{"compound": "clean ruthenium (0001) surface", "system": "reaction Hf(NMe2)4 → Hf(NMe2)3* + NMe2* (Hf(NMe2)4 = tetrakis(dimethylamido)hafnium) at a full inhibitor layer of (dimethylamino)dimethyl(octyl)silane (bound by SiMe2(nOct)(NMe2) → SiC12H28N* + ½ H2; 1.9 per nm²), less one molecule per cell,, 1.57 nm² surface unit cell, gas-phase pressure of 10 Pa", "method": "transition-state theory on r²SCAN+rVV10", "remark": "not checked against measurements; the product can fall back, so it assumes a further step that takes 1 s; the reference layer relaxed to a lower form; with estimated vibrations", "log10(r_net / s⁻¹) per site at 150 °C, competing reactions neglected": -18.1, "log10(r_net / s⁻¹) per site at 250 °C, competing reactions neglected": -18.5, "log10(r_net / s⁻¹) per site at 350 °C, competing reactions neglected": -18.7}
{"compound": "F-terminated amorphous HfO2 (6.7 F nm⁻²)", "system": "reaction [C4H9S]* + Ru(tmm)(CO)3 → [C4H9S]Ru(tmm)(CO)2* + CO (Ru(tmm)(CO)3 = tricarbonyl(trimethylenemethane)ruthenium) at a full inhibitor layer of butanethiol (bound by BuSH + F* → C4H9S* + HF; 4.2 per nm²), 1.19 nm² surface unit cell, gas-phase pressure of 10 Pa", "method": "transition-state theory on HSE06-D3(BJ)//r²SCAN+rVV10", "remark": "not checked against measurements; an unconfirmed saddle; one patch of a glass that a learned potential made; the slab has a lower form; with estimated vibrations", "log10(r_net / s⁻¹) per site at 150 °C, competing reactions neglected": -21.4, "log10(r_net / s⁻¹) per site at 250 °C, competing reactions neglected": -17.5, "log10(r_net / s⁻¹) per site at 350 °C, competing reactions neglected": -14.8}